Compound; Symmetry; Functional; Remark; Mean electron mass [electron masses]; lab value
Li6NI3; I4/m, tetragonal; PBEsol+D3(BJ); -; 0.38; -
GaP; -; SCAN; -; 0.32; electron mass 0.35 m_e (zincblende)
Ga2BiSe4; P4/nnc, tetragonal; DFT (LDA); -; 0.26; -
Ta2O5; Cmmm, orthorhombic; DFT (LDA); doubtful; 0.38; -